Calculations on NbZr3O8 (space group #166) (under 7.5 GPa pressure) with SevenNet-0 (machine-learned potential) yield a volume of 10.8 Å³/atom.
With MACE-MPA-0 (machine-learned potential), we obtain for Mn2Fe3Ni7 (space group #69) a volume of 11.4 Å³/atom.
With PET-OMat-S (machine-learned potential), we obtain for GeSb2S2Te2 (space group #8) a volume of 30.9 Å³/atom.
With PBEsol, we obtain for YSc2Ga3N6 (space group #156) a volume of 10.8 Å³/atom.
Calculations on SnGe3 (space group Cmcm) with PBE yield a volume of 26.9 Å³/atom.
Calculations on ordered Mg0.5Zn0.5Ni (space group #225) with WC yield a volume of 12.4 Å³/atom.
Calculations on gamma-Nb4N3 (space group #139) (under 4 GPa pressure) with SevenNet-l3i5 (machine-learned potential) yield a volume of 12.0 Å³/atom.
Calculations on LuOH (space group #70) (under 9 GPa pressure) with PBE yield a volume of 12.4 Å³/atom.